methylated a-SiO<sub>2</sub> (SiOCH model) with 2.8 Si-CH<sub>3</sub> and 1.4 OH per nm², reaction Ru(PhEt)(Et-chd) → Ru(PhEt)* + Et-chd (Ru(PhEt)(Et-chd) = (1-ethyl-1,4-cyclohexadiene)(ethylbenzene)ruthenium) at a full inhibitor layer of (dimethylamino)trimethylsilane (bound by SiMe3(NMe2) + H* → SiC3H9* + C2H7N; 0.7 per nm²), cell footprint 1.45 nm² | ωB97M-V//r2SCAN+rVV10 (remark: not checked against measurements; one patch of a glass that a learned potential made; the slab may have a lower form) | ΔE<sub>r</sub> for non-interacting reactants going to non-interacting products 3.02 eV
Si<sub>0.5</sub>Ge<sub>0.5</sub>(100)-(2×1) with one H per dimer atom, etch step H(g) → H (on its neighbour Si), with the surface's Ge-Si parted (the first reaction of H• near the Ge-Si dimer bond of (*Si)2(*SiH)GeH), bonded neighbors of one Si in the initial state: H (1.49 Å), Ge (2.38 Å), Ge (2.39 Å), Ge (2.44 Å), lateral cell area 1.22 nm² | HSE06-D3(BJ)//r2SCAN+rVV10 (remark: not checked against measurements; one random arrangement of the alloy) | reaction energy relative to the separated reactants -1.12 eV
pristine TiN(100), reaction [C4H9O3P]H* + MoCl5 → [C4H9O3P]MoCl4* + HCl at a full inhibitor layer of butylphosphonic acid (bound by BuPO3H2 → PC4H10O3* + ½ H2; 5.6 per nm²), less one molecule per cell,, cell footprint 1.78 nm² | r2SCAN+rVV10 (remark: not checked against measurements; other bonds change too; the separated products may be too high) | ΔE<sub>r</sub> for non-interacting reactants going to non-interacting products -1.23 eV
Ru(0001) with 1.0 O/nm² on the terrace, etch step *RuO + *O → RuO2(g) (the Ru is an adatom, and takes O from the terrace), simulation cell with a 1.01 nm² cross-section parallel to the surface | RPBE//r2SCAN+rVV10 (remark: not checked against measurements; a structure isn't fully relaxed) | ΔE<sub>r</sub> for forming the adsorbed products, before they desorb 0.37 eV | reaction energy, final state the adsorbed product in its most stable form found 0.28 eV